crystal & space group & method & cell parameter a [angstrom] & c [angstrom] \\
\hline
tetragonal AuHf4S8 & I-4m2, tetragonal & r2SCAN meta-GGA & 7.425 & 10.50 \\